Simulation summary

formula  space group  system  functional  remark  result
gaseous CClBr3⁺  -  doublet, rearranged, cation of: tribromochloromethane  ωB97X-D3(BJ)  the ion is at best metastable  C–Cl distance 1.703 Å; shortest C–Br interatomic distance 1.875 Å
reduced-density amorphous InGaZnO$_4$ (ρ = 4.75 g cm⁻³)  -  In atom (neighbours O at 2.03, 2.04, 2.07 and 2.25 Å; nearest metal Ga at 3.25 Å), pristine, quenched model 3  HSE06 ΔSCF on r2SCAN geometries  not checked against measurements; a learned potential made the glass  In 3d core-level shift (CLS) from the mean In binding energy in the pristine film 0.43 eV
Ti(OiPr)4 adsorbed on amorphous HfO2 with 6.7 OH per nm²  -  associative (non-dissociative) adsorption at 0.42 nm⁻²  ωB97M-V//r2SCAN+rVV10  not checked against measurements; one small patch, and a learned potential made the glass  ΔE$_{ads}$ (negative means binding) -2.64 eV
amorphous SiO$_2$ with a surface OH density of 4.1 nm⁻²  -  O atom (in CH3O3S; bonded to S; one of 2 alike) of the adsorbed product of the step OH* + MeSO3H → O3SMe* + H2O, 0.69 nm⁻² coverage  r2SCAN+rVV10  one small patch, and a learned potential made the glass; the surface is metastable, as it has a lower form; the product may have lower forms  r(O-S) 1.43 Å; height relative to the topmost heavy atom of the surface before adsorption -1.0 Å
amorphous phase of In-Ga-Zn-O with 2:2:1 cation stoichiometry  -  O atom (bonded to 1 In, 1 Ga and 1 Zn at 1.85 to 2.15 Å), pristine, quenched model 4  DFT (r2SCAN)  such values missed their lab check; a learned potential made the glass  ¹⁷O quadrupole coupling constant (C_Q) 4.11 MHz; EFG tensor asymmetry 0.45
Ir  Fm-3m  free-standing 1.09 nm thick (110) film, 8 atomic layers, with 9.5 H atoms/nm² adsorbed in an ordered layer on the top face, 300 K, current along [001]  RPBE on rescaled r2SCAN geometries  not checked against measurements  ballistic-limit G/W (chemical potential shift Δμ = -0.2 eV) 13.3 G₀/nm; ballistic-limit G/W (chemical potential shift Δμ = -0.1 eV) 15.5 G₀/nm; ballistic-limit G/W (chemical potential shift Δμ = +0.1 eV) 13.3 G₀/nm; ballistic-limit G/W (chemical potential shift Δμ = +0.2 eV) 15.4 G₀/nm
4H-SiC  -  arsenic replacing silicon, lattice site of multiplicity 2 and Wyckoff letter a, bonded to 4 C, bond lengths averaging 1.88 Å  hybrid DFT (HSE06)  this method missed its lab check  q$_{max}$ (stable charge states) 1 e; lowest stable charge state q 0.00 e
[In(C$_3$H$_2$O$_4$)(H$_2$O)$_4$]⁺ in aqueous solution  -  octahedral, singlet, ligand bound by 2 carboxyl O; ligand, in any protonation state: malonate  ωB97M-V/SMD//B3LYP-D4 with no outer waters  -  WBI(In–O_carboxyl) 0.41; lowest In–OH2 Wiberg bond index 0.29; greatest In–O$_w$ Wiberg index among the water ligands 0.30
reaction Al(CH3CH(CH2)CH3)3(g) + Rh(acac)(CO)2(g) → RhAl(s) + CH3CCC(CH3)O(g) + 3 CH3C(CH2)CH3(g) + 2 CO(g) + H2(g) + H2O(g)  -  acac: acetylacetonate  r2SCAN+rVV10//rev-vdW-DF2  this method missed its lab check, putting depositions too far uphill  reaction energy from total electronic energies 3.49 eV; reaction free energy ΔG(T = 200 °C, p$_i$ = 1 bar for each gas) -1.51 eV; reaction free energy ΔG(T = 300 °C, p$_i$ = 1 bar for each gas) -2.44 eV; reaction free energy ΔG(T = 400 °C, p$_i$ = 1 bar for each gas) -3.36 eV
a-Al$_2$O$_3$ with 7.2 F/nm²  -  reaction AlI2* + F* → Al vacancy + AlFI2(g) at a top Al atom (originally bonded to 2 O and 2 F), A = 1.11 nm² per surface cell  RPBE//r2SCAN+rVV10  not checked against measurements; a state may be metastable; one patch of a glass that a learned potential made; the surface is metastable, as it has a lower form  etch product desorption energy 1.38 eV
Ni adatom on Ni/Si-terminated fluorite NiSi2(110)  -  bulk-terminated surface  RPBE  the same calculation in r2SCAN missed its lab check on pure metals' adatoms; which defect holds an off-stoichiometry is unsure; a lower path may exist; this ideal face wouldn't be stable in equilibrium  Q$_⊥$ (E$_f$ + E$_m$) for diffusion perpendicular to [$\bar{1}$10], stoichiometric crystal at 300 °C 2.35 eV
aqueous-phase [Sb(OH)$_5$(H$_2$O)]  -  oct., spin mult. 1  ωB97M-V/SMD//B3LYP-D4 with no outer waters  -  lowest Sb–OH Wiberg bond index 0.60; maximum Sb–OH Wiberg bond index 0.62; Wiberg bond index (WBI) of the Sb–water bond 0.26
Si(110)/SiO$_2$ system  -  Si dangling bond (backed by three Si, a centre of the Pb family) near the interface, 0.9 Å into the Si from interface 1, total charge 0, reaction: Si• + H2O → Si-OH + H  hybrid DFT (HSE06)  one path at one site in one model; the bonds that change differ from those named; the released atom ends up bonded, not free; not checked against measurements  energy of the transition state with respect to the neutral dangling bond plus free H$_2$O 0.95 eV; formation energy of the final state from the neutral dangling bond and gas-phase H$_2$O -0.01 eV
the reaction SiN(CH3)2* → N(CH3)2* + Si* on Si/Ti-terminated C54-TiSi2(131) (axes a < b < c)  -  -  rev-vdW-DF2  this method missed its lab check  activation barrier relative to the adsorbed reactant 0.33 eV
the reaction Al(C2H5)Cl2* → Al(C2H5)Cl* + Cl* on Al-terminated γ-TiAl(110)  -  -  rev-vdW-DF2  -  aluminum-chlorine distance in the activated complex (bond being broken) 3.21 Å; magnitude of the imaginary vibrational wavenumber at the saddle point, slab kept rigid 63 cm^-1; q$_{ads}$(TS), net Bader charge -1.34 e; ZPE difference between transition state and initial state -0.01 eV
OH/NH-covered β-Si$_3$N$_4$(0001), with 6.0 OH nm⁻² and 6.0 NH nm⁻²  -  reaction OH* + AcOH → OAc* + H2O (AcOH = acetic acid), slab cell with a surface area of 1.50 nm²  rev-vdW-DF2//r2SCAN+rVV10  r2SCAN+rVV10 missed its lab check on barriers; the slab has a lower form  activation barrier relative to the adsorbed state 1.71 eV; transition-state energy referenced to the reactants at infinite separation 0.98 eV
the gas-phase dissociative ionization e⁻ + CFClBr → CFBr⁺ + Cl + 2 e⁻  -  -  ωB97M-V//ωB97X-D3(BJ)  not checked against measurements  minimum energy thermochemically required for the reaction at 0 K 12.40 eV
aqueous cleavage of the Si-O bond of Si(CH3)3-OSi(OH)3 (a cluster model of a silylated oxide or low-k film) by water (helped by HF)  -  3 additional explicit water molecules, 1 M etchant, direct pathway without adduct formation  LC-ωPBE-D3(BJ)/SMD//B3LYP-D4  this method missed its lab check; the change with temperature is unreliable  log10(k$_{Eyring}$/s⁻¹) per bond at 80 °C with 1 mol/L etchant -4.8
silicon (100) surface in the 2×1 reconstruction with one chlorine atom at each end of every dimer  -  etch step (*Si)2(*SiCl)Si• + CHF3(g) → (*Si)2(*SiCl)SiF + CHF2(g) (the dangling bond taking F from CHF3), 1.18 nm² slab model  HSE06-D3(BJ)//r2SCAN+rVV10  this method missed its lab check on barriers; its electronic state is in doubt; semilocal DFT tends to lower or remove radicals' barriers  E$_a$ (from the adsorbed state) 1.18 eV; ΔE‡ measured from the separated reactants 1.01 eV; E$_a$,rev (from adsorbed products) 1.28 eV; overall activation energy (maximum energy rise from any state to any later state, desorption included) 1.18 eV
gas-phase reaction MgF2 → MgF + F  -  -  PBE0-D3(BJ)  not checked against measurements  bond dissociation energy at 298 K (as an enthalpy) 554.1 kJ/mol; ΔrS(298 K, 1 bar) 133 J/(mol K)
amorphous phase of In-Ga-Zn-O with 4:1:1 cation stoichiometry  -  O atom (bonded to 3 In and 1 Zn; 3.95 Å from the defect) at an O vacancy holding one H (charge -1; as H on metal; the missing O was bonded to 3 In and 1 Ga; nearest metals In at 1.6 Å, In at 1.7 Å, In at 2.5 Å, In at 3.3 Å and In at 3.4 Å)  HSE06 on r2SCAN geometries  such values missed their lab check; a learned potential made the glass; it may ionize in a larger cell; metals trap two of the electrons, and in HSE06 such forms are almost never as stable as charge +1  ¹⁷O quadrupole coupling constant (C_Q) 3.28 MHz
SnO$_2$ (P42/mnm) heavily doped with Ge to 1.1×10²¹ cm⁻³ (4.17% substitution of Sn)  -  neutral dopants arranged periodically, cell fixed to the undoped r2SCAN cell  DFT (r2SCAN)  not checked against measurements  average linear lattice strain if the cell were allowed to relax -0.328 %; relative change in lattice parameter c on relaxing the cell -0.408 %; strain ⊥ c expected on cell optimisation -0.287 %; doping-induced linear strain coefficient β (ε = βN) -2.85 Å³; theoretical change in E$_g$ due only to the lattice strain from the dopants 0.117 eV
hydrogen interstitial (H_i) in a-In-Ga-Zn-O with In:Ga:Zn = 3:2:1  -  site-averaged, E$_F$ at the CBM, relative to ½H$_2$  hybrid DFT (HSE06)  a learned potential made the glass; not checked against measurements  E$_f$ (q = +1) -0.82 eV; E$_f$ (q = -1, hydride only at q = -1) 1.24 eV
Pt$_2$Si  I4/mmm  silicon vacancy  PBEsol + transition-state theory with r2SCAN vibrations  the same calculation in r2SCAN missed its lab check on diffusion in compounds; a lower path may exist  log₁₀ of the defect's own diffusivity parallel to c (cm²/s, not multiplied by defect concentration) at 300 °C -33.1